Computed values

At the PBEsol on HSE06 geometries level, Sc on Hf's site next to interstitial H in HfZrO4 in Pc (polar orthorhombic phase, Hf and Zr in alternate (001) planes, charge -1, spin 1/2, about C1 symmetry, nucleus: H with 1 O at 1.00 Å, 1 Sc at 2.36 Å and 1 Hf at 2.42 Å, part of the defect, 2.6 Å from the atom with the most spin) (remark: this charge is never the stable one) shows a ¹H isotropic hyperfine coupling constant of 17.3 MHz, a ¹H dipolar hyperfine coupling T (A∥ = a_iso + 2T) of 13.6 MHz and a spin density integrated over the atom's Voronoi cell of 0.171 electrons.
At the HSE06 hybrid DFT level, the F_O-H_i associate in HfSiO4 (hafnium(IV) silicate) in I4_1/amd, no. 141 (charge +1, spin 1/2, about C1 symmetry, nucleus: H with 2 O at 1.82 to 2.06 Å, 1 Si at 1.98 Å and 1 F at 2.01 Å, part of the defect and with the most spin) (remark: this charge is never the stable one) shows a ¹H isotropic hyperfine coupling constant of 1224 MHz, a ¹H dipolar hyperfine coupling T (A∥ = a_iso + 2T) of 4.96 MHz, a spin density integrated over the atom's Voronoi cell of 0.634 electrons, a PAW-sphere s spin population of the atom of 0.322 electrons and a site-projected net spin of p character (PAW sphere) of 0.002 electrons.
At the DD-PBE0 on HSE06 geometries level, vanadium on the silicon site paired with interstitial hydrogen in 4H-carborundum (4H polytype, charge +1, spin 1/2, on the quasi-cubic site of Si, about C1 symmetry, nucleus: H with 1 C at 1.09 Å and 1 V at 1.85 Å, part of the defect, 1.85 Å from the atom with the most spin) shows a ¹H isotropic hyperfine coupling constant of -5.58 MHz, a ¹H dipolar hyperfine coupling T (A∥ = a_iso + 2T) of 12.5 MHz and a spin density integrated over the atom's Voronoi cell of 0.025 electrons.